First-principles data

formula, system, functional, remark, result
"shorted BaTiO3 FeCAP (P4mm phase, (001) orientation) with SrO-terminated SrIrO3(001) on both sides", "17 cation planes thick, ending in TiO2, cubic perovskite SrIrO3 strained to fit the film, abrupt single-domain model, at the interface that the polarization points away from", r²SCAN+rVV10, not checked against measurements, distance between the film's outermost cation plane and the first electrode plane 1.96 angstrom; electrode rumpling (first atomic layer) 0.08 angstrom; total Bader charge in the interface-side half of the electrode slab 1.36 e/nm²; mean Bader charge on the outermost oxygen atoms of the film -1.32 e; Δz_max of the film's O beyond its outermost cations 0.11 angstrom
cubic Laves phase LaAl2, -, r²SCAN, not checked against measurements, PDOS_Al-d(E_F)/ΣPDOS(E_F) 1 %
bare (100) face of TiN, "reaction Mo(PhEt)2 → C16H19Mo* + H* (by C-H scission, on the surface's metal atoms; Mo(PhEt)2 = bis(ethylbenzene)molybdenum) at a full inhibitor layer of pyridine (bound by pyridine → C5H4N* + ½ H2; 4.5 per nm²), less one molecule per cell,, surface cell area 1.78 nm²", r²SCAN+rVV10, not checked against measurements; a structure isn't fully relaxed; other bonds change too, "reaction energy with the products still adsorbed, referenced to the separated reactants -0.03 eV"
the fourth intermediate in the aqueous cleavage of the Si-O bond of Si(OSiH3)F2-OSiH3 (a cluster model of SiO2) by acid hydrolysis with H3O⁺, "3 further explicit waters, etchant at 1 mol/L, associative path; at this point: adduct", B3LYP-D4/C-PCM, -, distance between the central Si and the leaving O 1.641 angstrom